Relaxed structures from a DFT study of the aqueous cleavage of the Mo-O bond of MoO2(OH)-OMoO2OH (a cluster model of MoO3) by Cl⁻; 3 further explicit waters

They can include metastable forms and fragments. Learned potentials proposed many of the starting structures.

An intermediate (1 Cl, 8 H, 2 Mo and 10 O atoms, charge -1, singlet), relaxed in B3LYP-D4 in a continuum of water:
21
pbc="F F F"
O 3.032 -1.208 -1.959
Mo 1.811 -0.159 -1.328
O 1.15 0.798 -2.627
O 2.529 0.892 -0.137
O 0.414 -1.173 -0.543
Mo 0.078 -2.455 0.803
O -0.084 -3.866 -0.128
O 1.582 -2.524 1.582
O -1.479 -1.047 1.132
Cl -1.132 -3.381 2.711
O 0.824 2.479 1.322
O -1.456 1.647 -2.245
O -1.499 1.348 0.465
H -0.538 1.355 -2.454
H -2.05 -1.135 1.912
H 1.492 1.939 0.836
H -1.458 -0.033 0.818
H -2.028 0.997 -2.681
H -1.504 1.456 -0.521
H 0.979 2.286 2.259
H -0.665 1.783 0.784

An intermediate (1 Cl, 8 H, 2 Mo and 10 O atoms, charge -1, singlet), relaxed in B3LYP-D4 in a continuum of water:
21
pbc="F F F"
O 0.062 1.255 -2.476
Mo 0.955 -0.219 -2.19
O 2.584 0.174 -1.702
O 1.01 -1.141 -3.655
O 0.107 -1.224 -0.846
Mo -0.345 -1.723 0.927
O -1.038 -3.25 0.628
O 1.179 -2.065 1.597
O 0.092 0.496 1.35
Cl -1.497 -1.469 3.057
O -2.332 -0.725 0.221
O -1.595 1.782 -0.384
O 2.665 1.102 0.889
H -2.1 2.608 -0.398
H 1.048 0.731 1.187
H -2.219 0.225 -0.047
H -0.448 1.125 0.819
H -1.063 1.747 -1.215
H 2.75 0.785 -0.041
H -3.052 -0.734 0.872
H 3.238 0.517 1.408

An intermediate (1 Cl, 8 H, 2 Mo and 10 O atoms, charge -1, singlet), relaxed in B3LYP-D4 in a continuum of water:
21
pbc="F F F"
O -1.693 2.341 -0.2
Mo -1.194 1.026 -1.222
O 0.229 1.497 -2.115
O -2.464 0.635 -2.327
O -0.756 -0.49 -0.13
Mo -0.244 -2.649 -0.801
O 0.074 -4.316 -0.967
O -0.674 -2.131 -2.359
O 1.44 -2.07 -0.286
Cl -2.11 -2.99 0.61
O 2.379 0.3 -0.817
O -0.005 0.013 2.29
O -0.267 2.715 2.157
H -0.069 1.002 2.344
H 1.776 -1.13 -0.494
H 1.704 0.789 -1.343
H 0.576 3.158 1.975
H -0.631 -0.324 2.949
H -0.483 -0.305 0.837
H 3.154 0.229 -1.395
H -0.74 2.701 1.293

An intermediate (1 Cl, 8 H, 2 Mo and 10 O atoms, charge -1, singlet), relaxed in B3LYP-D4 in a continuum of water:
21
pbc="F F F"
O 2.388 -1.484 0.458
Mo 1.166 -0.609 1.327
O 0.188 -1.702 2.269
O 1.921 0.534 2.385
O -0.014 0.29 0.104
Mo -2.164 1.058 0.375
O -3.83 1.247 0.66
O -1.718 2.426 -0.526
O -1.51 1.461 2.126
Cl -2.453 -0.401 -1.551
O -2.356 -1.038 1.428
O 0.909 0.788 -2.246
O 3.06 -0.87 -2.17
H 2.938 -1.115 -1.225
H -0.597 1.787 2.204
H -2.669 -1.754 0.853
H 3.913 -0.411 -2.204
H 1.709 0.204 -2.324
H 0.341 0.484 -0.838
H -1.51 -1.365 1.818
H 0.288 0.471 -2.92

The products' complex (1 Cl, 8 H, 2 Mo and 10 O atoms, charge -1, singlet), relaxed in B3LYP-D4 in a continuum of water:
21
pbc="F F F"
O 2.069 2.37 0.419
Mo 0.435 2.595 -0.144
O 0.136 1.49 -1.483
O 0.2 4.234 -0.633
O -0.787 2.173 1.235
Mo -0.988 -1.938 0.253
O -2.503 -2.273 0.95
O 0.026 -3.211 0.741
O -0.378 -0.513 1.338
Cl -1.512 -2.935 -1.915
O 2.188 -0.084 1.727
O 0.759 -1.109 -1.067
O -2.027 -0.128 -0.827
H -0.804 1.192 1.399
H 0.618 -0.41 1.48
H 2.281 0.777 1.255
H -1.381 0.54 -1.158
H 0.655 -0.142 -1.273
H -2.577 -0.367 -1.59
H 2.728 -0.709 1.219
H 0.86 -1.552 -1.924

The reactants' complex (1 Cl, 8 H, 2 Mo and 10 O atoms, charge -1, singlet), relaxed in B3LYP-D4 in a continuum of water:
21
pbc="F F F"
O -1.727 -0.506 -2.04
Mo -1.721 -0.772 -0.357
O -3.353 -0.965 0.087
O -1.154 -2.597 -0.256
O -1.474 1.124 0.178
Mo 0.053 2.133 0.389
O -0.487 3.672 0.883
O 0.882 2.378 -1.099
O 1.173 1.604 1.791
Cl 1.956 -1.337 2.23
O 0.582 -0.422 -0.341
O 1.771 0.205 -2.626
O -1.164 -0.97 1.946
H -0.212 -1.167 2.12
H 1.525 0.676 1.897
H 1.15 -0.882 0.323
H -1.342 -0.151 2.436
H 1.215 0.033 -3.402
H 1.535 1.112 -2.34
H 1.062 -0.37 -1.214
H -0.271 -2.8 -0.605
